Calculated properties

Formula; Space group; Case; Functional; Remark; Average surface stress (fxx + fyy)/2 (positive in tension) [N/m]
Cu3SbSe4 (102) surface; I-42m; top layer Se, then Cu3SbSe2; r²SCAN; -; 0.5
B2CoMg2Rh5 (100) surface; P4/mbm; top layer Rh, then Mg; r²SCAN; -; 1.9
Te4Ti (110) surface; P4/mcc; top layer Te, then Te and Ti; r2SCAN+rVV10; -; -0.1
calcium tantalum oxynitride (100) surface; Pmc2_1; top layer half a layer of CaO, then O; r²SCAN; -; -1.2
Ga2NiTm (021) surface; Cmcm; top layer Tm, then Ga; r²SCAN; -; 2.2
lanthanum(III) molybdate (010) surface; C2/c; top layer 4 O, then 2 O; r²SCAN; -; 0.9
AsO12Y6 (21-31) surface; R-3; top layer O, then O and 2 O; r²SCAN; -; 2.0
CNTi2 (100) surface; P4/mmm; top layer half a layer of TiC, then TiN; r²SCAN; -; 0.9
O6RhSr4 (11-20) surface; R-3c; top layer 2 Sr, then 2 O; r²SCAN; -; 0.1
PbFCl-type FNdSe (111) surface; -; top layer Nd, then Se; r²SCAN; 4f levels left out; 0.9
NdS3Yb (100) surface; Cmcm; top layer NdS3Yb, then NdS3Yb; r²SCAN; -; 0.8
Ba3TiO5; I4/mcm; (112) surface, ending in half a plane of Ba over O; r²SCAN; -; -0.1